DFT-PBEsol gives a (100)-oriented surface of In₄Ag (space group I4/m) (10.3 Å thin film) a calculated band gap of 0.00 eV. hybrid DFT (HSE06) gives a (101̄0)-oriented surface of Zn₆Au₃Ca₂ (space group P6̄2m) (19.8 Å thin film) a calculated band gap of 0.00 eV. mBEEF predicts that CsCl-type TbMg has a calculated band gap of 0.00 eV. hybrid DFT (HSE06) gives a (100)-oriented surface of BiCaLi (space group Pnma) (7.7 Å thin film) a calculated band gap of 0.96 eV. LC-ωPBE predicts that HfAgScS₄ (space group Imma) has a calculated band gap of 6.23 eV. mBEEF gives PtPdSe₂O₆ (space group P1̄) a calculated band gap of 1.32 eV. optB88-vdW gives a 2D sheet of Y₂CBr₂ (space group R3̄m) (number of layers: 3) a calculated band gap of 0.87 eV. hybrid DFT (HSE06) gives the (100) surface of Pd5In2Ge (space group Pbam) (5.6 Å film) a calculated band gap of 0.00 eV. HSEsol gives a (100)-oriented surface of Ni₂PtRu₃ (space group Pmma) (7.4 Å thin film) a calculated band gap of 0.00 eV. BEEF-vdW gives a (100)-oriented surface of Hf₄CN (space group I4₁md) (3.8 Å thin film) a calculated band gap of 0.00 eV. HISS gives a (010)-oriented surface of AlSr₂GeP (space group P2₁/m) (16.9 Å thin film) a calculated band gap of 0.93 eV. hybrid DFT (HSE06) predicts that a (100)-oriented surface of PbSr₄Se₅ (space group I4/m) (9.8 Å thin film) has a calculated band gap of 2.61 eV.